Computed values

r²SCAN run on amorphous InGaZnO4, O atom (bonded to 1 In, 1 Ga and 1 Zn; 2.84 Å from the defect) at interstitial H (charge -1; as H on metal; nearest metals In at 1.8 Å, In at 2.0 Å, Ga at 2.7 Å, Zn at 2.7 Å and Zn at 3.0 Å) (remark: such values missed their lab check; a learned potential made the glass; usually not the lowest form at this charge; includes a lasting rearrangement of the glass) finished: nuclear quadrupole coupling constant C_Q of ¹⁷O = 4.69 MHz, electric field gradient asymmetry parameter = 0.88